compound, space group, theory, remark, highest zone-center phonon [cm-1]
B₂NP, "P3m1, No. 156", DFT-PBE, without LO-TO splitting, 956